Computed values

We ran PBE on MnFeCo2Pt2Ni2 (Pmmm) (2 + 2 superlattice) and found that its average distance d_avg from Fe to the 12 nearest atoms is 2.599 Å.